{"formula": "CdSnF₄", "sg": "R3̄m, rhombohedral", "xc": "SevenNet-0 (machine-learned potential)", "cell volume per atom [A^3/atom]": 15.2}
{"formula": "NiAs-type MgTe", "xc": "SevenNet-0+D3(BJ) (machine-learned potential)", "shear modulus (VRH average) [GPa]": 18.74, "Young's modulus E in the Hill approximation [GPa]": 50.39, "energy relative to wurtzite [meV atom⁻¹]": 0.15}